InHgTeI [P3m1], ε_biax = -0.8% in the (0001) plane by r²SCAN+D3(BJ) => electron effective mass m* 0.15 m₀
HfPbO₃ [Ima2] by HSE06 => maximum distance from O to its first-shell neighbors 2.516 Å